First-principles data

HSE06 run on tetragonal NbGaSr2O6 (I4/m, #87), (100) face, 5.5 Å slab finished: ionization energy = 5.94 eV
HISS run on orthorhombic PtNa2Se2 (Cmc2_1, #36), (100) face, 3.7 Å slab finished: ionization energy = 4.85 eV
PBEsol run on rhombohedral LaKSSe (R3m, #160), (11-20) face, 6.5 Å slab finished: ionization energy = 4.16 eV
PBEsol run on trigonal strontium arsenide (P-3m1, #164), (0001) face, 13.5 Å slab finished: ionization energy = 3.07 eV